Calculated properties

ordered Ga0.375Al0.625N (space group #8) ((001) biaxial strain, ε = -1.5%) was studied in PBEsol, where its calculated band gap E_g equals 3.31 eV.